First-principles data

Compound  Symmetry  Case  Functional  Remark  NQCC of ¹¹⁵In [MHz]  net spin within the atom's Voronoi cell [electrons]
bixbyite In2O3  -  Mn atom occupying an In lattice site (Mn_{In}), charge 0, spin 2, on the In site with 6 O at a mean 2.19 Å, about C2 symmetry, nucleus: In with 6 O at 2.16 to 2.24 Å, 3.75 Å from the atom with the most spin, mean of 2 alike  r2SCAN on HSE06 geometries  -  149  0.003
monoclinic InGaZnO4  P2/m  In vacancy (V_{In}), Ga and Zn ordered in rows, charge 0, spin 1/2, on the In site with 6 O at a mean 2.19 Å, about C1 symmetry, nucleus: In with 6 O at 2.08 to 2.39 Å, 3.13 Å from the atom with the most spin  PBEsol on HSE06 geometries  the state is in doubt  191  -0.001